Calculated properties

Q: What does G0W0@ωB97X-D3(BJ)//ωB97X-D3(BJ) give for gaseous CF2Cl2 (name: dichlorodifluoromethane) (remark: not checked against measurements)?
A: The BE of occupied level 10 (levels counted from the highest, degeneracies grouped) is 20.5 eV, the BE of occupied level 11 (levels counted from the highest, degeneracies grouped) is 22.9 eV, the BE of occupied level 12 (levels counted from the highest, degeneracies grouped) is 26.4 eV, the BE of occupied level 13 (levels counted from the highest, degeneracies grouped) is 28.7 eV, the BE of occupied level 14 (levels counted from the highest, degeneracies grouped) is 38.9 eV and the BE of occupied level 15 (levels counted from the highest, degeneracies grouped) is 40.8 eV.

Q: What does G0W0@ωB97X-D3(BJ)//ωB97X-D3(BJ) give for gaseous P(NH2)3 (name: triaminophosphine) (remark: not checked against measurements)?
A: The BE of occupied level 10 (levels counted from the highest, degeneracies grouped) is 26.6 eV and the BE of occupied level 11 (levels counted from the highest, degeneracies grouped) is 28.1 eV.